First-principles data

When PtC4O2N2H10Cl2 (P-1, triclinic) is calculated with r²SCAN + SOC, the SOC-induced valence-band spin splitting is 0.00 meV, the valence-band spin-splitting coefficient α is 0.00 eV Å, the conduction-band spin splitting Δ_c is 0.00 meV and the conduction-band spin-splitting coefficient α is 0.00 eV Å.
We ran r²SCAN + SOC on Cs6H3Br2Cl (C2/m, monoclinic) and found that its SOC-induced valence-band spin splitting is 0.00 meV, its valence-band spin-splitting coefficient α is 0.00 eV Å, its conduction-band spin splitting Δ_c is 0.00 meV and its conduction-band spin-splitting coefficient α is 0.00 eV Å.